Simulation summary

- Al2Zn (Pnma), compare: mixture: DFT (PBEsol) volume in PBEsol 15.63 Å³ per atom, formation energy in PBEsol 0.030 eV per atom
- NiH (Fm-3m), compare: elements: DFT (PBEsol) volume in PBEsol 6.18 Å³ per atom, formation energy in PBEsol -0.136 eV per atom; vs experimental value: formation enthalpy = -4.4 kJ/mol